Task: estimate the HSE result for Y on La's site next to Y on La's site in hexagonal La2O3 (space group P-3m1) (charge +1, spin 1/2, about Cs symmetry, nucleus: La with 7 O at 2.31 to 3.07 Å, 3.07 Å from the atom with the most spin, mean of 2 alike) (remark: the isotropic part lacks core polarization).
Answer: smallest-magnitude principal value of the ¹³⁹La hyperfine tensor 2.03 MHz, middle eigenvalue of the ¹³⁹La hyperfine interaction tensor (ordered by absolute value) -8.67 MHz and lanthanum-139 principal hyperfine constant Azz (largest in magnitude) -8.91 MHz